1. BAs (F-43m) with Be on 1.56% of the B sites (5.7×10²⁰ cm⁻³), periodic array of neutral dopants, at the undoped r2SCAN lattice, no spin-orbit coupling: HSE06 on r2SCAN geometries (remark: not checked against measurements) EV − EF 0.247 eV, depth of EF below the CB edge 2.000 eV
2. AlAs (F-43m) with a substitutional silicon concentration of 1.4×10²¹ cm⁻³ (6.25% of the arsenic sublattice), periodic dopants in charge state q = 0, undoped lattice parameters from r2SCAN, w/o SOC: HSE06 on r2SCAN geometries (remark: not checked against measurements) EV − EF 0.192 eV, depth of EF below the CB edge 2.078 eV
3. F-43m AlSb containing 5.4×10²⁰ cm⁻³ of Si_Sb defects (3.12% of Sb sites), ordered doping with neutral centers, lattice parameters constrained to undoped r2SCAN+rVV10 values, excluding spin-orbit coupling: LAK on r2SCAN geometries (remark: not checked against measurements) Fermi level depth below the valence band maximum (undoped host, rigid-band approximation, same hole concentration) 0.180 eV, electronic density of states at EF from the undoped band structure, held rigid with the same number of valence band holes 4.5e+21 per eV per cm³